{"compound": "amorphous indium gallium oxide with an atomic In:Ga ratio of 2:1", "system": "O atom (bonded to 2 In and 1 Ga; 3.27 Å from the defect) at interstitial H (charge -1; as a hydroxyl; nearest metals In at 2.6 Å, In at 2.6 Å, In at 2.6 Å, Ga at 2.8 Å and In at 2.9 Å)", "method": "LAK on r²SCAN geometries", "remark": "such values missed their lab check; a learned potential made the glass; it may ionize in a larger cell; metals trap two of the electrons, and in HSE06 such forms are almost never as stable as charge +1", "quadrupole coupling C_Q of ¹⁷O [MHz]": 5.10}
{"compound": "amorphous Ga-Zn oxide (Ga:Zn = 1:1)", "system": "O atom (bonded to 2 Ga and 1 Zn at 1.81 to 1.93 Å), defect-free, quenched sample 8", "method": "LAK on r²SCAN geometries", "remark": "such values missed their lab check; a learned potential made the glass", "quadrupole coupling C_Q of ¹⁷O [MHz]": 5.47}
{"compound": "amorphous gallium zinc oxide with an atomic Ga:Zn ratio of 5:1", "system": "O atom (bonded to 2 Ga and 1 Zn; 2.69 Å from the defect) at an O vacancy holding two H (charge 0; as two H on metals; the missing O was bonded to 2 Ga and 1 Zn; nearest metals Ga at 1.7 Å, Ga at 1.9 Å, Zn at 2.0 Å, Ga at 3.0 Å and Ga at 3.2 Å)", "method": "HSE06 on r²SCAN geometries", "remark": "such values missed their lab check; a learned potential made the glass", "quadrupole coupling C_Q of ¹⁷O [MHz]": 5.63}
{"compound": "amorphous indium gallium oxide with an atomic In:Ga ratio of 3:1", "system": "O atom (bonded to 3 In and 1 Ga; 3.35 Å from the defect) at an O vacancy (charge +2; the missing O was bonded to 2 In and 1 Ga; nearest metals In at 2.3 Å, Ga at 2.3 Å, In at 2.4 Å, Ga at 3.2 Å and In at 3.4 Å)", "method": "HSE06 on r²SCAN geometries", "remark": "such values missed their lab check; a learned potential made the glass; includes a lasting rearrangement of the glass", "quadrupole coupling C_Q of ¹⁷O [MHz]": -2.95}
{"compound": "amorphous indium gallium oxide with an atomic In:Ga ratio of 1:5", "system": "O atom (bonded to 4 Ga at 1.92 to 2.10 Å), no defects, quench #7", "method": "LAK on r²SCAN geometries", "remark": "such values missed their lab check; a learned potential made the glass", "quadrupole coupling C_Q of ¹⁷O [MHz]": -2.75}
{"compound": "amorphous In-Ga-Zn-O (In:Ga:Zn = 3:1:1)", "system": "O atom (bonded to 3 In and 1 Zn; 3.16 Å from the defect) at interstitial H (charge -1; as H on metal; nearest metals Zn at 1.6 Å, In at 2.3 Å, In at 2.6 Å, Zn at 3.7 Å and Ga at 3.7 Å)", "method": "LAK on r²SCAN geometries", "remark": "such values missed their lab check; a learned potential made the glass; usually not the lowest form at this charge; includes a lasting rearrangement of the glass", "quadrupole coupling C_Q of ¹⁷O [MHz]": 0.89}
{"compound": "amorphous gallium zinc oxide with an atomic Ga:Zn ratio of 2:1", "system": "O atom (bonded to 3 Ga; 3.20 Å from the defect) at an O vacancy holding one H (charge +1; as H on metal; the missing O was bonded to 2 Ga and 1 Zn; nearest metals Ga at 1.8 Å, Zn at 2.1 Å, Ga at 2.7 Å, Ga at 3.6 Å and Ga at 3.6 Å)", "method": "LAK on r²SCAN geometries", "remark": "such values missed their lab check; a learned potential made the glass", "quadrupole coupling C_Q of ¹⁷O [MHz]": 4.83}
{"compound": "amorphous In-Ga-Zn-O (In:Ga:Zn = 1:2:1)", "system": "O atom (bonded to 1 In and 2 Ga; 3.95 Å from the defect) at an O vacancy with two H 2.2 and 4.7 Å away (charge +2; as one H on metal and a hydroxyl; the missing O was bonded to 2 In, 1 Ga and 1 Zn; the metals nearest to the vacant site are Zn at 2.0 Å, Ga at 2.1 Å, In at 2.5 Å, In at 2.9 Å and Ga at 3.2 Å)", "method": "LAK on r²SCAN geometries", "remark": "such values missed their lab check; a learned potential made the glass", "quadrupole coupling C_Q of ¹⁷O [MHz]": 4.53}
{"compound": "amorphous In-Ga-Zn oxide (In:Ga:Zn = 1:4:1)", "system": "O atom (bonded to 3 Ga; 3.63 Å from the defect) at an O vacancy (charge 0; the missing O was bonded to 1 In, 1 Ga and 2 Zn; nearest metals Zn at 1.7 Å, In at 1.7 Å, Zn at 1.8 Å, Ga at 2.4 Å and Ga at 3.6 Å)", "method": "DFT (r2SCAN)", "remark": "such values missed their lab check; a learned potential made the glass", "quadrupole coupling C_Q of ¹⁷O [MHz]": 6.19, "field-gradient asymmetry η": 0.55}
{"compound": "amorphous In-Ga-Zn-O (In:Ga:Zn = 2:1:3)", "system": "O atom (neighbours Ga at 1.84 Å (which has 4 O), In at 2.13 Å (5 O), In at 2.15 Å (5 O); 2.36 Å from the defect) at an O vacancy (charge 0; the missing O was bonded to 1 In, 1 Ga and 2 Zn; nearest metals Zn at 1.6 Å, Zn at 1.6 Å, In at 2.0 Å, Ga at 2.3 Å and Zn at 3.3 Å)", "method": "DFT (r2SCAN)", "remark": "such values missed their lab check; a learned potential made the glass; the sign means little, as η is near 1", "quadrupole coupling C_Q of ¹⁷O [MHz]": 2.37, "field-gradient asymmetry η": 0.85}
{"compound": "amorphous In-Ga-Zn-O (In:Ga:Zn = 2:3:1)", "system": "O atom (bonded to 1 In and 3 Ga at 1.88 to 2.30 Å), no defects, quench #3", "method": "LAK on r²SCAN geometries", "remark": "such values missed their lab check; a learned potential made the glass", "quadrupole coupling C_Q of ¹⁷O [MHz]": 2.86}
{"compound": "amorphous In-Ga-Zn oxide (In:Ga:Zn = 5:1:6)", "system": "O atom (bonded to 3 In and 1 Zn; to 3 In without the defect; 2.72 Å from the defect) at an O vacancy with one H 2.5 Å away (charge -1; as H on metal; the missing O was bonded to 3 In; the metals nearest to the vacant site are In at 1.9 Å, In at 2.2 Å, In at 2.4 Å, In at 2.5 Å and Ga at 3.6 Å)", "method": "HSE06 on r²SCAN geometries", "remark": "such values missed their lab check; a learned potential made the glass; it may ionize in a larger cell; metals trap two of the electrons, and in HSE06 such forms are almost never as stable as charge +1; includes a lasting rearrangement of the glass", "quadrupole coupling C_Q of ¹⁷O [MHz]": 1.96}